Within LAK on r2SCAN geometries, the 4H polytype of SiC (P6₃mc) in which antimony occupies 1.56% of the silicon sites (7.6×10²⁰ dopants per cm³) (periodically repeated neutral dopants, h site coordinated by 4 C, r2SCAN lattice constants of the pristine host, site symmetry 3m, no SOC) (remark: not checked against measurements; another form is close in energy, and other methods may prefer it) is found to have a ΔE$_{VBM}$ (doped minus undoped, host cores aligned) of -0.028 eV, a Bloch spectral weight of the VB edge of 99 %, a projection of the VBM state onto Sb of 0.5 %, a shift of the conduction band minimum on doping, referenced to the host atomic cores of -0.074 eV, an unfolded weight at the conduction band edge E$_c$ of 96 % and a percentage contribution of antimony to the conduction band minimum (CBM) of 6.5 %. Nb-substituted InGaZnO$_4$ (R3m, 11.1% of the In sublattice, 1.4×10²¹ cm⁻³) (gallium and zinc occupying different crystal layers, neutral dopant superlattice, r2SCAN cell parameters of the undoped host, site symmetry m (C$_s$), SOC excluded) was studied in r²SCAN (remark: not checked against measurements; another form is close in energy, and other methods may prefer it), where its ΔE$_{VBM}$ (doped minus undoped, host cores aligned) equals 0.024 eV, its Bloch spectral weight of the VB edge equals 99 %, its projection of the VBM state onto Nb equals 0.1 %, its valence band edge spin splitting (minority minus majority) equals 0.001 eV, its shift of the conduction band minimum on doping, referenced to the host atomic cores equals 0.049 eV and its unfolded weight at the conduction band edge E$_c$ equals 93 %. tellurium-doped P6₃mc GaN with 2.08% substitution on the nitrogen sublattice (9.2×10²⁰ dopant atoms/cm³) (neutral dopants in a periodic supercell, undoped r2SCAN lattice parameters, without SOC) was studied in r²SCAN (remark: not checked against measurements), where its ΔE$_{VBM}$ (doped minus undoped, host cores aligned) equals 0.087 eV, its Bloch spectral weight of the VB edge equals 81 %, its projection of the VBM state onto Te equals 11 %, its shift of the conduction band minimum on doping, referenced to the host atomic cores equals -0.028 eV, its unfolded weight at the conduction band edge E$_c$ equals 94 % and its percentage contribution of tellurium to the conduction band minimum (CBM) equals 0.6 %. 3C-SiC:In (F-43m, 0.926% of C sites, [In] = 4.5×10²⁰ cm⁻³) (neutral dopants in a periodic supercell, undoped r2SCAN lattice parameters, without SOC) was studied in LAK on r2SCAN geometries (remark: not checked against measurements), where its ΔE$_{VBM}$ (doped minus undoped, host cores aligned) equals -0.065 eV, its Bloch spectral weight of the VB edge equals 90 %, its projection of the VBM state onto In equals 0.4 %, its valence band edge spin splitting (minority minus majority) equals 0.007 eV, its shift of the conduction band minimum on doping, referenced to the host atomic cores equals -0.006 eV and its unfolded weight at the conduction band edge E$_c$ equals 97 %. Tl-substituted SiGe (F-43m, 3.12% Tl occupancy on the Si site, 7.3×10²⁰ cm⁻³) (periodically doped ordered alloy, neutral impurities, r2SCAN cell parameters from before doping, excluding SOC) was studied in HSE06 on r2SCAN geometries (remark: not checked against measurements), where its ΔE$_{VBM}$ (doped minus undoped, host cores aligned) equals 0.233 eV, its Bloch spectral weight of the VB edge equals 83 %, its projection of the VBM state onto Tl equals 6.6 %, its shift of the conduction band minimum on doping, referenced to the host atomic cores equals 0.047 eV, its unfolded weight at the conduction band edge E$_c$ equals 97 % and its percentage contribution of thallium to the conduction band minimum (CBM) equals 1.2 %. Within LAK on r2SCAN geometries, Ti-substituted InGaZnO$_4$ (R3m, 11.1% of the Ga sublattice, 1.4×10²¹ cm⁻³) (Ga/Zn layer-ordered crystal, periodic neutral dopants, pristine r2SCAN cell, no SOC) (remark: not checked against measurements) is found to have a ΔE$_{VBM}$ (doped minus undoped, host cores aligned) of -0.074 eV, a Bloch spectral weight of the VB edge of 97 %, a projection of the VBM state onto Ti of 0.4 %, a shift of the conduction band minimum on doping, referenced to the host atomic cores of 0.081 eV, an unfolded weight at the conduction band edge E$_c$ of 97 % and a percentage contribution of titanium to the conduction band minimum (CBM) of 0.8 %. Si (Fd-3m) with Ge on 3.12% of the Si sites (1.5×10²¹ cm⁻³) (periodic array of neutral dopants, at the undoped r2SCAN lattice, no spin-orbit coupling) was studied in HSE06 on r2SCAN geometries (remark: not checked against measurements), where its ΔE$_{VBM}$ (doped minus undoped, host cores aligned) equals 0.019 eV, its Bloch spectral weight of the VB edge equals 99 %, its projection of the VBM state onto Ge equals 5.0 %, its shift of the conduction band minimum on doping, referenced to the host atomic cores equals 0.006 eV, its unfolded weight at the conduction band edge E$_c$ equals 99 % and its percentage contribution of germanium to the conduction band minimum (CBM) equals 4.0 %. Cl-doped In$_2$O$_3$ (Ia-3, 4.17% of O sites substituted, 1.9×10²¹ cm⁻³) (neutral dopants in a periodic supercell, undoped r2SCAN lattice parameters, without SOC) was studied in LAK on r2SCAN geometries (remark: not checked against measurements), where its ΔE$_{VBM}$ (doped minus undoped, host cores aligned) equals -0.064 eV, its Bloch spectral weight of the VB edge equals 94 %, its projection of the VBM state onto Cl equals 1.3 %, its shift of the conduction band minimum on doping, referenced to the host atomic cores equals 0.004 eV, its unfolded weight at the conduction band edge E$_c$ equals 97 % and its percentage contribution of chlorine to the conduction band minimum (CBM) equals 1.6 %.